{"formula": "NpB2O6", "sg": "C2", "xc": "hybrid DFT (HSE06)", "theoretical band-gap energy [eV]": 3.6}
{"formula": "LaNCl3", "sg": "P-1", "xc": "hybrid DFT (HSE06)", "theoretical band-gap energy [eV]": 5.7}
{"formula": "RbKNaBi", "sg": "P63mc", "xc": "r2SCAN+rVV10", "theoretical band-gap energy [eV]": 0.3}
{"formula": "AgNi(SO4)2", "sg": "C2/m", "xc": "hybrid DFT (HSE06)", "theoretical band-gap energy [eV]": 1.3}
{"formula": "Zn3GaB6PO12", "sg": "R3m", "xc": "hybrid DFT (HSE06)", "theoretical band-gap energy [eV]": 5.7}
{"formula": "Cu3Au2Ge", "sg": "Cmmm", "xc": "DFT (r2SCAN)", "theoretical band-gap energy [eV]": 0.0}
{"formula": "Sr2Mg3ZnGe4", "sg": "P-4m2", "xc": "DFT (r2SCAN)", "theoretical band-gap energy [eV]": 0.0}
{"formula": "Nb5VW4", "sg": "P4/mmm", "xc": "DFT (r2SCAN)", "theoretical band-gap energy [eV]": 0.0}
{"formula": "MgCo", "sg": "Fd-3m", "xc": "DFT (r2SCAN)", "theoretical band-gap energy [eV]": 0.0}
{"formula": "Co2CrS4", "sg": "Imma", "xc": "hybrid DFT (HSE06)", "theoretical band-gap energy [eV]": 1.5}
{"formula": "CuCrSnTe4", "sg": "Imma", "xc": "hybrid DFT (HSE06)", "theoretical band-gap energy [eV]": 0.0}
{"formula": "AgNiSe2", "sg": "P63/mmc", "xc": "hybrid DFT (HSE06)", "theoretical band-gap energy [eV]": 0.0}
{"formula": "HfNbGaC", "sg": "P-3m1", "xc": "DFT (r2SCAN)", "theoretical band-gap energy [eV]": 0.0}
{"formula": "BaNbF6", "sg": "P-1", "xc": "hybrid DFT (HSE06)", "theoretical band-gap energy [eV]": 2.4}
{"formula": "K2PtNp3O12", "sg": "R-3m", "xc": "hybrid DFT (HSE06)", "theoretical band-gap energy [eV]": 2.6}
{"formula": "K2NaDyF6", "sg": "I4/m", "xc": "hybrid DFT (HSE06)", "remark": "4f levels left out", "theoretical band-gap energy [eV]": 8.8}
{"formula": "Zr2CSb", "sg": "R-3m", "xc": "DFT (r2SCAN)", "theoretical band-gap energy [eV]": 0.0}
{"formula": "RbLiU2Se5", "sg": "I4/mcm", "xc": "hybrid DFT (HSE06)", "theoretical band-gap energy [eV]": 1.1}
{"formula": "CaO2", "sg": "Cmcm", "xc": "hybrid DFT (HSE06)", "theoretical band-gap energy [eV]": 4.4}
{"formula": "NaP3O8", "sg": "C2/m", "xc": "DFT (r2SCAN)", "theoretical band-gap energy [eV]": 5.5}
{"formula": "C7H8ClN3O4", "sg": "Cc", "xc": "hybrid DFT (HSE06)", "theoretical band-gap energy [eV]": 3.1}
{"formula": "Ba2MgIrO6", "sg": "Fm-3m", "xc": "GW (G0W0@r2SCAN)", "theoretical band-gap energy [eV]": 1.4}
{"formula": "PdCr2Ta4Se12", "sg": "C2/m", "xc": "hybrid DFT (HSE06)", "theoretical band-gap energy [eV]": 0.0}
{"formula": "Ge2TeSe", "sg": "Pm", "xc": "hybrid DFT (HSE06)", "theoretical band-gap energy [eV]": 0.2}
{"formula": "Rb2Pu2HfSe6", "sg": "C2/m", "xc": "r2SCAN+rVV10", "theoretical band-gap energy [eV]": 0.6}
{"formula": "Ca2(C2O4)Cl2·2H2O", "sg": "C2/m", "xc": "GW (G0W0@r2SCAN)", "theoretical band-gap energy [eV]": 7.2}
{"formula": "Ba2MgGa2As4", "sg": "C2/m", "xc": "hybrid DFT (HSE06)", "theoretical band-gap energy [eV]": 0.5}
{"formula": "Ba2Ga(OH)7", "sg": "C2/c", "xc": "hybrid DFT (HSE06)", "theoretical band-gap energy [eV]": 5.8}
{"formula": "Cu2HfTe2S", "sg": "C2/m", "xc": "hybrid DFT (HSE06)", "theoretical band-gap energy [eV]": 0.4}
{"formula": "NbCuZnAl", "sg": "Pmmm", "xc": "DFT (r2SCAN)", "theoretical band-gap energy [eV]": 0.0}
{"formula": "Ni7Pt5", "sg": "P2", "xc": "hybrid DFT (HSE06)", "theoretical band-gap energy [eV]": 0.0}
{"formula": "NH4CuWSe4", "sg": "P1", "xc": "hybrid DFT (HSE06)", "theoretical band-gap energy [eV]": 1.7}